With r2SCAN+rVV10, we obtain for NiI2 (Pnma, no. 62) a magnetization M of 0.0 μ_B/atom.

Calculations on Na8Zn2Tl3In3 (R3m) with r2SCAN yield a mass per unit volume of 5.51 g/cm³, a cohesion energy of 1.71 eV atom⁻¹ and a density of states at the Fermi energy of 0.22 per eV per atom.

With r2SCAN, we obtain for Zn2(OH)4·3H2O (C2, no. 5) a volume per atom of 8 Å³/atom.

With PBE, we obtain for SrMg2As2 (P-3m1, no. 164) a mass per unit volume of 3.74 g/cm³, an energy relative to the most stable decomposition products of -127 meV per atom and a cohesion energy of 3.08 eV atom⁻¹.

With r2SCAN, we obtain for YbCuSi (P63/mmc, no. 194) a magnetization M of 0.0 μ_B/atom.

Calculations on Ba3AlSe4F (I4/mcm) with PBE yield a mass per unit volume of 4.94 g/cm³, an energy relative to the most stable decomposition products of 99 meV per atom and a cohesion energy of 4.31 eV atom⁻¹.

With HSE06, we obtain for CuFeCl6 (R3) a HSE06 band gap of 1.79 eV.

With r2SCAN+rVV10, we obtain for K2Ag2HfS4 (C222, no. 21) a volume per atom of 26 Å³/atom.

With r2SCAN, we obtain for Na2MgCl4 (Pbam, no. 55) a shear modulus G of 14.8 GPa and a Young's modulus E of 38 GPa.

With r2SCAN+rVV10, we obtain for BaS (P63/mmc, no. 194) a magnetization M of 0.0 μ_B/atom.

Calculations on PaIr2Ga (Pnma, no. 62) with r2SCAN yield a heat of formation of -0.7 eV atom⁻¹.

With r2SCAN, we obtain for MnFeH2 (P4/mmm) a mass per unit volume of 6.45 g/cm³, an energy relative to the most stable decomposition products of 100 meV per atom, a cohesion energy of 3.12 eV atom⁻¹ and a density of states at the Fermi energy of 0.41 per eV per atom.